r2SCAN+rVV10 predicts that Al cluster with 6 atoms on Cu(100) (most stable three-dimensional or standing geometry) has a shortest Al-Al distance within the cluster of 2.61 Å, a shortest distance to a surface Cu atom of 2.38 Å, a net Bader charge on the cluster of 4.15 e, a net Hirshfeld spin moment on the cluster of 0.0 μB and an adhesion energy against the free cluster frozen in this shape (positive if bound) of 12.51 eV.
PBEsol (partly with r2SCAN force constants) + T-matrix and Boltzmann transport gives gallium-site molybdenum in gallium monoarsenide (GaAs) (charge state -1, free-carrier scattering neglected, defect concentration 1 × 10²⁰ cm⁻³) (remark: the same calculation in r2SCAN missed its lab check on dopants that give free carriers; the defect's scattering is probably a little low; the change in the bonds probably reaches beyond the atoms calculated; from a small supercell, whose images affect the defect strongly; sensitive to a small gap between the defect's levels) a lattice thermal conductivity at 300 K (with only the defect's force-constant change) of 28.8 W/(m K).
r2SCAN+rVV10//rev-vdW-DF2 gives Co(CH$_3$N(CH$_3$)CH$_2$CHN(CH$_3$)CH$_3$)* on Co(0001) (remark: the same calculation in rev-vdW-DF2 missed its lab check) a formation energy (against Co(s), CH4(g), NH3(g) and H2(g)) of 5.95 eV.
r2SCAN+rVV10 + harmonic transition-state theory on rescaled rev-vdW-DF2 geometries and vibrations predicts that migration of the H atom deeper into tetragonal MoSi$_2$ at its Si-terminated (112) surface (the most weakly bound atom of an adsorbed layer of 9.7 H atoms/nm² (8 per cell), with the others left on the surface, from its most stable site on the surface to that up to 2.15 Å deep, no tunneling) (remark: not checked against measurements) has a log10 of the rate constant in s⁻¹ (200 °C) of -4.0, a log10 of the rate constant in s⁻¹ (300 °C) of -1.0 and a log10 of the rate constant in s⁻¹ (400 °C) of 1.1.
r2SCAN gives Ru_i in amorphous W$_{50}$Si$_{20}$N$_{30}$ (largest interstitial voids as initial sites, relaxed, arithmetic mean over sites) (remark: a learned potential made the glass) a Bader charge of Ru (at rest) of -0.46 e, a Bader volume of Ru (at rest) of 15.4 Å³, a magnetic moment of Ru (at rest) of 0.0 μB and a distance from Ru to its nearest atom (at rest) of 2.14 Å.
HSE06-D3(BJ)//r2SCAN+rVV10 gives the reaction O-H* + MoO2Cl2 → O-MoO2Cl* + HCl at a full inhibitor layer of bis(dimethylamino)dimethylsilane (bound by SiMe2(NMe2)2 + H* → SiC4H12N* + C2H7N; 0.7 per nm²) on methylated amorphous SiO$_2$ with 2.8 Si-CH$_3$/nm² and 1.4 OH/nm² (model of SiOCH) (cell footprint 1.45 nm²) (remark: not checked against measurements; one patch of a glass that a learned potential made; the slab may have a lower form) a transition-state energy (relative to the separated reactants) of 0.52 eV, an activation barrier (from the adsorbed state) of 1.20 eV, a reaction energy (from the separated reactants to the adsorbed products) of -0.12 eV and a reaction energy (from the separated reactants to the separated products) of 0.18 eV.
r2SCAN+rVV10 predicts that a top In atom (originally bonded to 5 O) carrying 3 SCH3 (the surface has 3 H on its O atoms) on clean (111) surface of bixbyite In$_2$O$_3$ (simulation cell with a 1.78 nm² cross-section parallel to the surface) (remark: a state may be metastable) has a Bader charge of the In atom of 1.61 e, a total Bader charge of the ligands of -1.33 e, an outward displacement of the In atom of 1.55 Å, a length of the In atom's shortest bond to the surface of 2.10 Å and a number of the In atom's remaining bonds to the surface of 2.
r2SCAN predicts that the recoil ejection of Ge from the surface of bare Ge(100)-p(2×2) surface with asymmetric dimers (kick 25° from the outward normal at a random open azimuth to the Ge atom, which has 3 Ge-Ge bonds to the surface and is outermost, 1.28 nm² cell at 0 K) (remark: this method missed its lab check on differences between elements' cohesive energies) has a frozen-atom removal energy (to take neutral Ge far away with every atom frozen) of 5.15 eV.
ωB97M-V/SMD//B3LYP-D4 predicts that the third transition state in the aqueous cleavage of the In-P bond of In(OH)2(H2O)-PH2 (a cluster model of InP) by acetic acid (3 further explicit waters, etchant at 1 mol/L, a path on which the metal first binds the new group; at this point: In-O breaks) has a In-P Wiberg bond order (bond to the leaving group) of 0.49, an intrinsic atomic orbital charge on the central In of 1.45 e and an intrinsic atomic orbital charge on the leaving P of 0.22 e.
r2SCAN ΔSCF on r2SCAN+rVV10 geometries predicts that an Al atom (bonded to 3 C) of gaseous triisopropylaluminium (Al(iPr)3) (isolated-molecule calculation) (remark: its lab check passed, but lacked some of these elements; its calibration, in a metal, may not carry over) has a core-level Al 2p3/2 binding energy (from the vacuum level, calibrated to one measured line) of 78.66 eV.
r2SCAN on HSE06 geometries predicts that osmium in an interstitial position in elemental silicon (Si) (charge 0, spin 1, about Td symmetry, nucleus: Si with 4 Si at 2.32 to 2.39 Å and 1 Os at 2.45 Å, 2.45 Å from the atom with the most spin, mean of 4 alike) (remark: the isotropic part lacks core polarization) has an isotropic ²⁹Si hyperfine coupling a of -19.7 MHz and an axial ²⁹Si hyperfine coupling b (A∥ = a + 2b) of 5.16 MHz.
B2GP-PLYP-D3(BJ)//ωB97X-D3(BJ) predicts that the gas-phase dissociation AlH2(iPr) → AlH(iPr) + H (remark: not checked against measurements) has a bond dissociation energy at 0 K of 3.48 eV.
r2SCAN gives polar orthorhombic (Pca21) HfO2 with Ce on 9.38% of the cation sites (stress-free, one quasi-random Hf29Ce3O64 cell, uniform polarization reversal with the polar and spacer layers swapping roles) (remark: the same calculation in r2SCAN+rVV10 missed its lab check; another path to the same state is lower; real films switch at far lower fields) an intrinsic coercive field from the path's steepest slope (forward) of 13.7 MV/cm and an intrinsic coercive field from the path's steepest slope (backward) of 13.2 MV/cm.
r2SCAN + Boltzmann transport with a constant mean free path predicts that Heusler ScPd2Sn in Fm-3m (r2SCAN structure) (remark: not checked against measurements) has a transverse orbital magnetoresistance Δρ/ρ (averaged over three axes, with field times mean free path at 100 T nm) of 1.1 %, a transverse orbital magnetoresistance Δρ/ρ (averaged over three axes, with field times mean free path at 1000 T nm) of 33 %, a longitudinal orbital magnetoresistance Δρ/ρ (averaged over three axes, with field times mean free path at 100 T nm) of 0.78 % and a longitudinal orbital magnetoresistance Δρ/ρ (averaged over three axes, with field times mean free path at 1000 T nm) of 21 %.
r2SCAN predicts that nitrogen trapped by the carbon vacancy in tantalum(IV) carbide (TaC) in Fm$\bar{3}$m, no. 225 (nitrogen with 6 Ta in its first coordination shell) (remark: rough, from a coarse k-mesh) has a relaxation volume of -0.6 Å³.
HSE06 on r2SCAN geometries predicts that an O atom (bonded to 2 Ga and 1 Zn; 3.27 Å from the defect) at an O vacancy (charge +2; the missing O was bonded to 1 In and 2 Ga; nearest metals In at 2.1 Å, Ga at 2.6 Å, Ga at 2.6 Å, In at 3.3 Å and Zn at 3.4 Å) in underdense amorphous InGaZnO$_4$ of density 5.53 g/cm³ (remark: such values missed their lab check; a learned potential made the glass) has a quadrupole coupling C_Q of ¹⁷O of 6.28 MHz.
HSE06//r2SCAN+rVV10 gives the removal of one surface atom as NH3(g) on AlN(10-10), with one F on each top Al and one H on each top N, after adsorbing 1.1 HF per nm² (0.93 nm² cell) (remark: not checked against measurements; an upper bound) a removal energy (at the easiest site found, with any ligands taken from the surface) of 2.28 eV.
r2SCAN ΔSCF on r2SCAN+rVV10 geometries gives a Cl atom (bonded to Si, and to Ru of the surface) of intact adsorbed SiCl4 on Ru(0001), with a quarter layer of O in hcp hollows (2×2) (coverage 0.99 per nm²) (remark: its lab check passed, but had no case like this; at best metastable, as a reacted form is lower) a core-level Cl 2p3/2 binding energy (from the Fermi level, calibrated to one measured line) of 200.28 eV.
RPBE//rev-vdW-DF2 predicts that the reaction SiH4* + Cl* → SiH3* + HCl* on Si-terminated ZrSi2(021) (axes c < a < b) (remark: not checked against measurements) has a reaction energy (each species adsorbed separately) of 0.62 eV.
B2GP-PLYP-D3(BJ)//ωB97X-D3(BJ) predicts that the gas-phase dissociative ionization e⁻ + ZnH(OSiMe3) → Zn(OSiMe3)⁺ (rearranged) + H + 2 e⁻ (remark: not checked against measurements) has a thermochemical threshold energy at 0 K of 9.45 eV.
r2SCAN on r2SCAN+rVV10 geometries gives a C atom (in C5H13O2Si; bonded to 3 H and C) of reacted Si(nPr)(OMe)3 (split into C5H13O2Si (on Mo) and CH3O (on Mo)) on bare Mo(110) (coverage 0.65 per nm²) (remark: other products may be lower) a Bader charge of C (ground state) of -0.02 e, a Bader charge of C (with the core hole, counting its charge) of -1.10 e and an adsorbate's gain of Bader electrons with the core hole (which overstates the charge transfer) of 0.43.
binary-encounter-Bethe (BEB) theory on Hartree-Fock orbitals with an ωB97M-V threshold gives gaseous Ta(vinyl)Cl4 (name: tetrachloro(vinyl)tantalum) (remark: not checked against measurements; Hartree-Fock's electronic state may differ from DFT's) a total electron-impact ionization cross section at 100 eV of 19.4 Å², a total electron-impact ionization cross section at 200 eV of 15.3 Å², a total electron-impact ionization cross section at 500 eV of 8.88 Å² and a total electron-impact ionization cross section at 1000 eV of 5.36 Å².
LDA on r2SCAN+rVV10 geometries predicts that a freestanding (211)-oriented antipolar Pbca HfO$_2$ thin film with a thickness of 5 cation layers (H$_2$O adsorbed on both surfaces at 4 per 89 Å² each, indexed to lattice parameters 10.0, 5.2 and 5.0 Å) (remark: not checked against measurements) has an energy relative to the bulk monoclinic (P21/c) phase and free H2O at 0 K of 98.3 meV per cation and an energy of the crystal that it was cut from relative to the bulk monoclinic (P21/c) phase of 28.9 meV per cation.
HSE06 (relaxed in HSE06) gives self-trapped holes (a peroxide at charge +2) in amorphous In-Ga-Zn oxide (In:Ga:Zn = 2:1:3) (on atoms within a few Å of an O site at the top of the valence band, originally bonded to Zn at 1.93 Å, In at 2.04 Å, In at 2.07 Å, Fermi level at the conduction band minimum, against the perfect film) (remark: a learned potential made the glass; not checked against measurements, and a related check on crystals missed; one site in one model) a formation energy (charge +2) of 3.00 eV and a formation energy (charge +1) of 1.63 eV.
rev-vdW-DF2 predicts that a subsurface C interstitial in NiSi(111) (Ni/Si termination) (axes b < a < c, 1.3 C atoms/nm², most stable site 2.15 to 4.3 Å deep) (remark: this method missed its lab check on pure metals) has an absorption energy (C taken from gaseous CH4 minus 2 H2, negative if exothermic) of 3.26 eV and an energy relative to C on the surface of 1.29 eV.
r2SCAN+rVV10 gives a freestanding (100)-oriented ZrO$_2$ thin film 6 cation layers thick, cut from the ferroelectric orthorhombic Pca2_1 phase (polar axis: c, surface substitution: one O by 2 F, substitutions per face: 1, cell area: 26 Å²) (remark: not checked against measurements) an effective coordination number in cation layer 1 (counted from the surface, mean of both faces) of 6.0, an effective coordination number in cation layer 2 (counted from the surface, mean of both faces) of 6.6 and an effective coordination number in cation layer 3 (counted from the surface, mean of both faces) of 6.7.
r2SCAN with HSE06 band edges + a hydrogenic model with r2SCAN's band mass predicts that barium-site yttrium in tetragonal barium metatitanate in P4mm, no. 99 (optimal growth conditions for doping, Y at -2.44 eV and Ba at -1.67 eV on a chemical-potential scale where the pure elements are 0) (remark: the perfect host is probably unstable at 0 K; not checked against measurements) has a formation energy with Fermi level at valence band top (charge 0) of 0.44 eV.
r2SCAN-D4//ωB97X-D3(BJ) predicts that the gas-phase EI fragmentation Nb(O)H$_2$ + e⁻ → [Nb(O)H]⁺ + H + 2e⁻ (remark: not checked against measurements) has a thermochemical threshold energy at 0 K of 10.54 eV.
PBEsol predicts that a silicon substitutional in gold (Au) (remark: this method missed its lab check) has a change in formation energy at a hydrostatic volume change of -1.5% of -28 meV, a change in formation energy at a hydrostatic volume change of +1.5% of 24 meV, a change in formation energy at -2% biaxial strain in the (111) plane of -95 meV, a change in formation energy at +2% biaxial strain in the (111) plane of -45 meV, a change in formation energy at -1% strain under uniaxial stress along [100] of -8 meV and a change in formation energy at +1% strain under uniaxial stress along [100] of -6 meV.
rev-vdW-DF2 with HSE06 band edges gives silver in an interstitial position in disilicon dinitride oxide (Si$_2$ON$_2$) in Cmc2$_1$, no. 36 (chemical potentials referenced to the elemental phases) (remark: a lower state may be missing; not checked against measurements) a formation energy with Fermi level in mid gap of 2.51 eV and a most stable charge with Fermi level in mid gap of 1 e.
HSE06 ΔSCF on r2SCAN geometries gives an O atom (neighbours Zn at 1.90 Å (which has 3 O), Zn at 1.96 Å (4 O), Zn at 1.97 Å (4 O), Zn at 2.00 Å (4 O); 2.68 Å from the defect) at an O vacancy (charge +2; the missing O was bonded to 1 In and 2 Zn; nearest metals In at 2.1 Å, Zn at 2.3 Å, Zn at 3.0 Å, Ga at 3.3 Å and Zn at 3.4 Å) in In-Ga-Zn oxide (amorphous, 1:3:6 metal atomic ratio) (remark: not checked against measurements; a learned potential made the glass; without the cell's charged background, about 0.2 eV higher per unit of positive charge) a core-level O 1s binding-energy shift (relative to its element's mean in the defect-free film) of 0.48 eV.
r2SCAN molecular dynamics predicts that one impact of a neutral 25 eV He atom on clean (100) surface of tungsten (incident at 90° to the surface plane, undeflected path 0.70 and 1.64 Å from W atoms at the top and 1.5 Å below it, respectively, target temperature 0 K, depth increasing inward from the highest host atom) (remark: one trajectory, not a mean) has a distance from the projectile to its nearest atom (at 10.8 fs) of 1.46 Å, a distance from the projectile to its nearest atom (at 12.8 fs) of 1.97 Å, a distance from the projectile to its nearest atom (at 19 fs) of 1.70 Å, a distance from the projectile to its nearest atom (at 25 fs) of 1.73 Å, a distance from the projectile to its nearest atom (at 31.1 fs) of 1.86 Å and a distance from the projectile to its nearest atom (at 36.9 fs) of 3.58 Å.